Calculated properties

With r2SCAN+rVV10, we obtain for Al1 As1 Be2 Ga1 Sb1 Te2 (P2$_{1}$, #4) a calculated least direct gap of 1.40 eV.
Calculations on Pt1 S4 Ti1 (P4$_{1}$22, #91) with HSE06 yield a calculated least direct gap of 1.37 eV and a calculated band gap with spin-orbit coupling of 1.33 eV.
With HSE06, we obtain for Ag1 Mg1 Na1 O4 Sn1 (P2$_{1}$/c, #14) a calculated least direct gap of 2.86 eV.
With HSE06, we obtain for Hf2 S3 Te1 (R$\bar{3}$m, #166) a calculated least direct gap of 0.46 eV and a calculated band gap with spin-orbit coupling of 0.26 eV.
With HSE06, we obtain for Bi$_{2}$Ti$_{2}$O$_{7}$ (bismuth pyrotitanate) (Cc, #9) a calculated least direct gap of 4.01 eV and a calculated band gap with spin-orbit coupling of 3.44 eV. As measured, Bi2Ti2O7 (Fd-3m) has a band gap of 3.0 eV. As measured, Bi2Ti2O7 (pyrochlore, Fd-3m) has a band gap of 2.8 eV (approximate).
Calculations on Cd1 Hg1 O2 (C2/m, #12) with HSE06+D3 yield a calculated least direct gap of 2.09 eV, a calculated band gap with spin-orbit coupling of 2.09 eV, a density of 9.50 g/cm³ and an energy above competing phases of -10 meV/atom.
Calculations on In2 Mo1 O6 (P4$_{2}$/mnm, #136) with r2SCANh yield a calculated least direct gap of 2.18 eV, a calculated band gap with spin-orbit coupling of 2.18 eV and a density of 6.39 g/cm³.
With HSE06, we obtain for Nd2 O12 Te3 (C2/c, #15) (remark: 4f levels left out) a calculated least direct gap of 3.69 eV.